DFT-PBEsol gives the neutral lead vacancy (site 2 of 5) in ordered PbSe0.25Te0.75 [#12] (48 atoms per supercell, pure elements as reference) a formation energy of 2.1 eV.

DFT-PBEsol gives Ca4Po3Te [#221] a longitudinal wave speed c_L in a polycrystal of 3.427 km s⁻¹, a S-wave velocity of the polycrystalline material of 1.988 km s⁻¹ and a Debye temperature (elastic) of 204.8 K.